VSnS₃Se [Ima2], ε_biax = -2% in the (001) plane by r²SCAN => net spin moment 0.17 Bohr magnetons per atom
ZrSn2S2Se4 [Cm] by r2SCAN+D3(BJ) => volume per atom 25.3 Å3/atom
Hf5C4O [Immm] by PBEsol (remark: without LO-TO splitting) => highest phonon wavenumber at q = 0 (without LO–TO splitting) 639 cm⁻¹
PNO₂Br₆ [C2/m] by rev-vdW-DF2 => volume per atom 24.6 Å3/atom